Task: estimate the RPBE result for InP (space group P63mc) (wurtzite structure, in shear on (0001) along [2-1-10], other stresses relaxed).
Answer: true shear stress (at 21% shear strain) 4.46 GPa, true shear stress (at 24.5% shear strain) 4.85 GPa, true shear stress (at 28% shear strain) 5.08 GPa, true shear stress (at 30.1% shear strain) 5.13 GPa, true shear stress (at 31.5% shear strain) 5.11 GPa and true shear stress (at 33.2% shear strain) 5.02 GPa